{"compound": "amorphous InGaZnO4 of low density (5.53 g/cm³)", "system": "O atom (bonded to 2 In, 1 Ga and 1 Zn; 2.84 Å from the defect) at an O vacancy (charge 0; the missing O was bonded to 2 In and 1 Ga; nearest metals Ga at 1.2 Å, In at 1.8 Å, In at 2.6 Å, Ga at 3.3 Å and Zn at 3.6 Å)", "method": "DFT-r2SCAN", "remark": "not checked against measurements; a learned potential made the glass; with the core hole its sign may differ", "initial-state oxygen 1s core-electron binding energy minus its mean value in the film without defects [eV]": 0.53, "initial-state O 1s core-level binding energy shift relative to the same atom in the defect-free structure [eV]": 0.20}
{"compound": "monoclinic hafnium(IV) oxide", "space_group": "No. 14", "system": "silver interstitial defect, net charge +3 e", "method": "DFT-r2SCAN", "QTAIM charge of a single O atom 3.4 Å away from the defect centre [e]": -1.35, "O Bader charge averaged over 2 atoms located 4.2 Å from the center of the defect [e]": -1.33}
{"compound": "hydroxylated (0001) surface of α-quartz SiO2 with 9.7 geminal Si-OH groups per nm²", "system": "etch step (*O)2SiCl2 + HF(g) → (*O)SiCl2F + *OH (HF breaking the Si-O back bond), lateral cell size: 1.44 nm²", "method": "r2SCAN+rVV10", "E_HOMO − E_vac of the slab before reaction [eV]": -8.15, "E_LUMO (slab, before reaction, vs. vacuum) [eV]": -1.89, "Δμ⊥ per cell (initial surface → TS, outward positive) [e Å]": -0.14}
{"compound": "beta-trisilicon tetranitride", "space_group": "No. 176", "system": "nitrogen monovacancy, charge 0, spin 1/2, on the N site with 3 Si at a mean 1.73 Å, about Cs symmetry, nucleus: N with 3 Si at 1.73 Å, 1.73 Å from the atom with the most spin", "method": "r2SCAN on HSE06 geometries", "remark": "in a test radical the isotropic part was over 25% off the all-electron value", "a_iso(¹⁴N) [MHz]": 30.6, "¹⁴N anisotropic hyperfine constant b (A∥ = a + 2b) [MHz]": 3.59}
{"compound": "molybdenum (Mo)", "space_group": "No. 229", "system": "free-standing 0.63 nm thick (100) film, 4 atomic layers thick, top surface covered by an ordered fluorine overlayer at 10.1 atoms nm⁻², T = 300 K, current ∥ [011]", "method": "DFT-r2SCAN", "remark": "not checked against measurements; for the clean film: magnetic here, unlike the bulk, perhaps spuriously; for the clean film: functionals differ widely on its moments", "ballistic conductance relative to the clean film along the same crystal direction": 0.692}
{"compound": "monoclinic zirconium(IV) oxide", "space_group": "No. 14", "system": "complex formed by an oxygen monovacancy and an oxygen monovacancy, charge +1, spin 1/2, on the O site with 4 Zr at a mean 2.21 Å and the O site with 3 Zr at a mean 2.09 Å, about C1 symmetry, nucleus: Zr with 7 O at 2.06 to 2.27 Å, 3.41 Å from the atom with the most spin", "method": "DFT-HSE06", "remark": "hardly checked against measurements for such a metal; much of the isotropic part may be the PAW potential's error; the isotropic part is numerically unsure by about 3 MHz; the orbital term is left out, and may be large; the isotropic part lacks core polarization", "isotropic hyperfine parameter a for zirconium-91 [MHz]": -6.98}
{"compound": "reaction Ru(acac)2(CO)2(g) + 18 H2O(g) → Ru(s) + 12 CO2(g) + 25 H2(g)", "system": "acac: acetylacetonate", "method": "CCSD(T) with measured sublimation enthalpies", "298 K reaction enthalpy [eV]": 8.11}
{"compound": "cyclo[CH(SiH3)CHCHCHCH] adsorbed on Ni-terminated δ-Ni2Si(100) (axes b < a < c)", "method": "r2SCAN+rVV10//rev-vdW-DF2", "remark": "the same calculation in rev-vdW-DF2 missed its lab check on binding energies", "adsorption free energy in the harmonic approximation at 200 °C and 10 Pa [eV]": -2.01, "adsorption free energy in the harmonic approximation at 300 °C and 10 Pa [eV]": -1.69, "adsorption free energy in the harmonic approximation at 400 °C and 10 Pa [eV]": -1.38}
{"compound": "CsCl-structured NiAl(110) with 1 Ti adatom/cell", "system": "surface area per cell: 93 Å²", "method": "r2SCAN + Boltzmann transport", "remark": "this method missed its lab check on pure metals", "degree of diffuse electron scattering, 1 - p (0 when purely specular)": 0.552, "Δρ·d per surface, thick-film limit, averaged over current directions [μΩ cm nm]": 7.64, "one surface's contribution to (ρ − ρ0)d in a thick film with current along [001] [μΩ cm nm]": 6.02, "one surface's contribution to (ρ − ρ0)d in a thick film with current along [1-10] [μΩ cm nm]": 9.26, "per-defect diffuse scattering cross section [Å²]": 32.2, "surface-defect resistivity increase times thickness, referred to the clean surface, per 1 nm⁻² of defects [μΩ cm nm]": 4.46}
{"compound": "titanium trialuminide (TiAl3)", "space_group": "No. 139", "system": "F(i) migration", "method": "RPBE on rescaled r2SCAN geometries", "remark": "not checked against measurements", "migration barrier for 3D diffusion without ZPE correction [eV]": 0.62, "migration energy Em for three-dimensional diffusion including r2SCAN ZPE [eV]": 0.61}
{"compound": "gas-phase ion-pair dissociation e⁻ + SiCl2BrI → SiCl2I⁺ + Br⁻ + e⁻", "method": "ωB97M-V//ωB97X-D3(BJ)", "remark": "not checked against measurements", "0 K thermochemical limit for the reaction [eV]": 8.09}
{"compound": "free-standing h-BN monolayer with one N vacancy and one He atom on its surface", "system": "penetration transition state, optimized defect has two distinct faces, one denoted upper", "method": "RPBE-D3(0) on r2SCAN+rVV10 geometries", "total spin moment Ms [μB]": 1}
{"compound": "gaseous BeF⁺", "system": "singlet, cation of: beryllium monofluoride", "method": "ωB97X-D3(BJ)", "Hirshfeld partial charge on beryllium [e]": 1.19, "Hirshfeld partial charge on fluorine [e]": -0.19}
{"compound": "bare C54-phase TiSi2(001)", "system": "MoO2Br2 adsorbed, 1.57 nm² periodic slab model", "method": "r2SCAN+rVV10", "remark": "includes a rearrangement of the surface; the slab has a lower form", "adsorption-induced change in cell dipole moment, positive with the positive end outward [e Å]": -0.50, "ΔWF upon adsorption [eV]": 0.55, "zero-point correction to the adsorption energy, ΔE_ZPE [eV]": 0.03, "harmonic ΔS of adsorption at 250 °C and 1 bar [J/(mol K)]": -218}
{"compound": "LaF3(0001)", "system": "ligand transfer F* + SiCl(CH3)3 → Cl* + SiF(CH3)3, which hands Cl to a top La atom (originally bonded to 9 F), in-plane supercell area: 1.33 nm2", "method": "r2SCAN+rVV10", "remark": "not checked against measurements", "initial-state adsorption energy E_ads (negative values indicate binding) [eV]": -0.63, "ΔEr from isolated reactants to desorbed products [eV]": -0.55, "ΔE from separated reactants to adsorbed products, prior to desorption [eV]": -0.30}
{"compound": "MoH* dissociation to Mo* and H* on the Si-terminated (112) surface of tetragonal MoSi2", "method": "harmonic transition-state theory on rev-vdW-DF2", "remark": "this method missed its lab check on barriers; the barrier may be too low, as DFT didn't follow the whole path", "log10 of the forward rate constant in s⁻¹ at 200 °C": 6.2, "log10 of the forward rate constant in s⁻¹ at 300 °C": 7.5, "log10 of the forward rate constant in s⁻¹ at 400 °C": 8.3, "log10 of the reverse rate coefficient in s⁻¹ per surface site at 300 °C, for unit coverages of the reacting species": 6.7}